DFT results

r2SCAN+rVV10 gives Ag2PbO2 (silver plumbite) (space group C2/c) a shear modulus of 17 GPa and an elastic modulus (E) of 47 GPa.